Within PBE, ordered NiSi0.25Ge0.75 (Pm) (+1% biaxial strain in the (001) plane) is found to have a DOS near E_F (about ±0.2 eV) of 0.290 states/eV per atom and an average in-plane normal stress (+ tensile, − compressive) of 2.357 GPa.
Ti2W3CN4 (P3m1) (-1% biaxial strain in the (0001) plane) was studied in PBEsol, where its DOS near E_F (about ±0.2 eV) equals 0.384 states/eV per atom, its energy relative to the unstrained structure equals 5.274 meV/atom and its average in-plane normal stress (+ tensile, − compressive) equals -8.358 GPa.
Within PBE, Fe2PtNi (P2/m) is found to have a DOS near E_F (about ±0.2 eV) of 0.830 states/eV per atom, a Fermi-surface average of v_F of 3.220 10⁵ m/s, a spin polarisation near the Fermi level of -54.41 % and a max. atomic spin moment m_s of 2.829 μB.
GaAl (R-3m) (+3% shear strain between [1-100] and [0001]) was studied in PBEsol, where its DOS near E_F (about ±0.2 eV) equals 0.413 states/eV per atom, its Fermi-surface average of v_F equals 14.08 10⁵ m/s, its energy relative to the unstrained structure equals 0.265 meV/atom and its shear stress equals 0.118 GPa.
Within PBE, LiPbSi (P63/mmc) (remark: doubtful) is found to have a DOS near E_F (about ±0.2 eV) of 0.415 states/eV per atom.
V2MnRu (P4/mmm) was studied in LDA, where its DOS near E_F (about ±0.2 eV) equals 0.815 states/eV per atom and its Fermi-surface average of v_F equals 2.990 10⁵ m/s.
Within PBEsol, CoPtNi2Si4 (Pm) (+1% biaxial strain in the (001) plane) is found to have a DOS near E_F (about ±0.2 eV) of 0.285 states/eV per atom, an energy relative to the unstrained structure of 2.500 meV/atom and an average in-plane normal stress (+ tensile, − compressive) of 3.167 GPa.
Within PBEsol, TiTa2NbC4 (Cmmm) (+4.5% shear strain between [100] and [001]) is found to have a DOS near E_F (about ±0.2 eV) of 0.334 states/eV per atom, an energy relative to the unstrained structure of 19.72 meV/atom and a shear stress of 13.20 GPa.
AgIn2 (R3m) (+1.5% uniaxial strain along [11-20], other dimensions held) was studied in PBE, where its DOS near E_F (about ±0.2 eV) equals 0.428 states/eV per atom and its tension-positive uniaxial stress equals 0.666 GPa.
CoNi3Si4 (Pm) was studied in PBE, where its DOS near E_F (about ±0.2 eV) equals 0.266 states/eV per atom.
Within PBEsol, ZnAl2CGe (P3m1) (at 16 GPa) is found to have a DOS near E_F (about ±0.2 eV) of 0.319 states/eV per atom.
VHI (P63/mmc) was studied in AM05, where its DOS near E_F (about ±0.2 eV) equals 1.243 states/eV per atom, its spin polarisation near the Fermi level equals 100 % and its max. atomic spin moment m_s equals 2.761 μB.